Calculated properties

At the r2SCAN level, AuCu3-type Sn3Y shows a net moment of 0.00 μB/atom.
According to r2SCAN, rock salt NZr has a net moment of 0.00 μB/atom.
At the r2SCAN level, monoclinic O6SbSr2Y in P21/c, no. 14 shows a net moment of 0.00 μB/atom.
At the r2SCAN level, tetragonal SrTa2Ir2 intermetallic in I4/mmm, no. 139 shows a net moment of 0.00 μB/atom.
According to r2SCAN+rVV10, trigonal F6Hg3S2Si in P-3m1, no. 164 has a net moment of 0.00 μB/atom.
At the r2SCAN+rVV10 level, cubic In4Bi3Sb (indium bismuth antimonide) in P-43m, no. 215 shows a net moment of 0.00 μB/atom.
At the r2SCAN level, rhombohedral CHf4N3 in R-3m, no. 166 shows a net moment of 0.00 μB/atom.
According to r2SCAN, TiCo4Ga3 in I4/mmm has a net moment of 0.00 μB/atom.
According to r2SCAN+rVV10, chalcopyrite ZnSiAs2 in I-42d has a net moment of 0.00 μB/atom.
According to r2SCAN+rVV10, Cu6InGe in Pmm2 has a net moment of 0.00 μB/atom.
According to r2SCAN, tetragonal Sn3Ge (tin germanide) in P-4m2, no. 115 has a net moment of 0.00 μB/atom.
At the r2SCAN level, monoclinic BaMg3Ge2 (barium magnesium germanide) in C2/m, no. 12 shows a net moment of 0.00 μB/atom.